{"formula": "cubic perovskite rubidium magnesium fluoride", "xc": "r2SCAN", "bulk modulus K [GPa]": 76}
{"formula": "SnZn2Se4", "sg": "I-4, tetragonal", "xc": "r²SCAN+rVV10", "bulk modulus K [GPa]": 43}
{"formula": "TiPb3O8", "sg": "P2/c, monoclinic", "xc": "r²SCAN+rVV10", "bulk modulus K [GPa]": 148}
{"formula": "InHg3AsSF4", "sg": "P3m1, trigonal", "xc": "r2SCAN", "bulk modulus K [GPa]": 34}
{"formula": "Ti2GeO6", "sg": "C2/m, monoclinic", "xc": "r²SCAN+U", "bulk modulus K [GPa]": 200}
{"formula": "Ti2Au2C", "sg": "P-3m1", "xc": "r2SCAN", "bulk modulus K [GPa]": 152}
{"formula": "Ga3Al2O10As", "sg": "R-3, rhombohedral", "xc": "r2SCAN", "bulk modulus K [GPa]": 131}
{"formula": "cobalt tellurite", "sg": "R-3, rhombohedral", "xc": "r²SCAN+U+rVV10", "bulk modulus K [GPa]": 41}
{"formula": "nickel(II) nitrate", "sg": "P2_1/c, monoclinic", "xc": "r²SCAN+U+rVV10", "bulk modulus K [GPa]": 46}
{"formula": "Ga2NiCo", "sg": "Fm-3m, cubic", "xc": "r2SCAN", "bulk modulus K [GPa]": 172}
{"formula": "trinickel boride", "sg": "Pnma, orthorhombic", "xc": "r2SCAN", "bulk modulus K [GPa]": 251}
{"formula": "MoZnN2", "sg": "P6_3mc, hexagonal", "xc": "r2SCAN", "bulk modulus K [GPa]": 259}
{"formula": "PdRuCo", "sg": "R-3m, rhombohedral", "xc": "r2SCAN", "bulk modulus K [GPa]": 231}
{"formula": "Y2(SO4)3", "sg": "R-3c", "xc": "r2SCAN", "bulk modulus K [GPa]": 49}
{"formula": "Zr3CuN", "sg": "Cmcm", "xc": "r2SCAN", "bulk modulus K [GPa]": 153}
{"formula": "MoAlHg2Mg8Te12", "sg": "P1, triclinic", "xc": "r²SCAN+rVV10", "bulk modulus K [GPa]": 39}
{"formula": "GaZnLuO4", "sg": "P2/m, monoclinic", "xc": "r2SCAN", "bulk modulus K [GPa]": 175}
{"formula": "AlCuPt3", "sg": "Cmcm, orthorhombic", "xc": "r2SCAN", "bulk modulus K [GPa]": 226}
{"formula": "Mn2TiO6", "sg": "Pnnm", "xc": "r2SCAN", "bulk modulus K [GPa]": 247}
{"formula": "AlCu4Sc", "sg": "F-43m, cubic", "xc": "LDA", "bulk modulus K [GPa]": 150}
{"formula": "Ni3CaO7", "sg": "R-3, rhombohedral", "xc": "r²SCAN+U+rVV10", "bulk modulus K [GPa]": 116}
{"formula": "Ga3Rh4Nb", "sg": "P2_1/m, monoclinic", "xc": "r2SCAN", "bulk modulus K [GPa]": 216}
{"formula": "AlZn17ZrLa17Si18", "sg": "Pmm2, orthorhombic", "xc": "r2SCAN", "bulk modulus K [GPa]": 83}
{"formula": "Zr6GeTa2O18", "sg": "C2/c", "xc": "r2SCAN", "bulk modulus K [GPa]": 168}